Computed values

HSE06 gives Cl at an interstitial site in cubic calcium difluoride (Fm3̄m) (remark: a lower state may be missing; the guest may have taken a host atom's site; the carriers may be the host's own; a charge may not be stable; the host's gap may be too narrow; this method missed its lab check) a (3+/1+) CTL above the VBM of 0.96 eV and a (3+/1+) CTL below the CBM of 8.48 eV.
r²SCAN predicts that C incorporated on the N sublattice complexed with Be incorporated on the B sublattice in c-boron nitride (lowest-energy configuration for each charge state) (remark: the pair may not be bound; not checked against measurements) has a (1-/2-) CTL above the VBM of 2.72 eV, a linear pressure coefficient of ε(-1/-2) − E_VBM of 4 meV/GPa and a pressure coefficient of EC − ε(-1/-2) of -1 meV/GPa.
DD-r2SCAN predicts that a vacancy of Si next to interstitial F in 4H-SiC (P63mc) (on the hexagonal site of Si, net spin 0 μB at charge +1 and 1 μB at charge 0) (remark: the same atoms are lower as another defect; the spin is unsure) has a (1+/0) CTL above the VBM of 0.29 eV and a (1+/0) CTL below the CBM of 3.21 eV.
HSE06 on r2SCAN geometries predicts that amorphous Y₂Si₂O₇ with one added Rh atom (mean over the most stable site of each cell) (remark: not checked against measurements; a learned potential made the glass) has a (3+/2+) CTL above the VBM of 1.64 eV, a (2+/1+) CTL above the VBM of 2.71 eV and a (1+/1-) CTL above the VBM of 3.83 eV.
r2SCAN+rVV10 on r2SCAN geometries predicts that amorphous La₂Hf₂O₇ with one added Co atom (mean over the most stable site of each cell) (remark: not checked against measurements; a learned potential made the glass) has a (3+/2+) CTL above the VBM of 1.03 eV, a (2+/1+) CTL above the VBM of 2.50 eV, a (1+/0) CTL above the VBM of 3.11 eV and a (0/1-) CTL above the VBM of 3.32 eV.
HSE06 gives Si incorporated on the P sublattice in cubic ordered In₀.₂₅Al₀.₇₅P (P4̄3m) (ordered alloy) (remark: the host's gap may be too narrow; not checked against measurements) a (1+/0) CTL above the VBM of 0.20 eV, a (1+/0) CTL below the CBM of 2.20 eV, a (0/1-) CTL above the VBM of 0.68 eV and a (0/1-) CTL below the CBM of 1.72 eV.
DD-r2SCAN gives a vacancy of N next to interstitial H in beta-Si3N4 (P63/m) (on the N site with 3 Si neighbours at a mean 1.73 Å, net spin 0 μB at charge +2 and 1 μB at charge +1) (remark: one charge is never the lowest (negative U)) a (2+/1+) CTL above the VBM of 2.81 eV and a (2+/1+) CTL below the CBM of 4.14 eV.
r²SCAN predicts that a vacancy on the Si sublattice complexed with P incorporated on the Si sublattice in quartz (silicon(IV) oxide) (P3₂21) (spin state with total moment 1 μB for defect charge -2 and 0 μB for defect charge -3, metastable form of the defect at charge -2) (remark: one charge is never the lowest (negative U); an unsure charge correction; less sure for a partly filled level; this method missed its lab check) has a (2-/3-) CTL above the VBM of 3.87 eV and a (2-/3-) CTL below the CBM of 2.74 eV.
rev-vdW-DF2 gives an adatom of N on free-standing monolayer 1T-ZrSe2 (remark: the same atoms are lower as another defect; such values missed their lab check) a (1+/0) CTL above the VBM of 0.10 eV, a (1+/0) CTL below the CBM of 0.35 eV and an absolute (+1/0) transition level (vacuum level = 0) of -5.66 eV.
r²SCAN gives As incorporated on the O sublattice in zinc monoxide (spin state with total moment 1 μB for defect charge +2 and 2 μB for defect charge +1, metastable form of the defect at charge +2) (remark: one charge is never the lowest (negative U); one charge would lose its carrier to a band; this method missed its lab check) a (2+/1+) CTL above the VBM of -0.28 eV and a (2+/1+) CTL below the CBM of 1.53 eV.
HISS gives Ga on the As site in gallium monoarsenide (N↑ − N↓ equivalent to 0 μB at q = 0 and 1 μB at q = -1) (remark: the spin is unsure; this method missed its lab check) a (0/1-) CTL above the VBM of 0.62 eV and a (0/1-) CTL below the CBM of 1.10 eV.
DD-RSH-CAM gives N incorporated on the O sublattice in monoclinic tungstia (P2₁/c) (4e site, 2-fold W coordination, ⟨d⟩ = 1.97 Å) (remark: this method missed its lab check) a (5+/1-) CTL above the VBM of 2.51 eV and a (5+/1-) CTL below the CBM of 1.35 eV.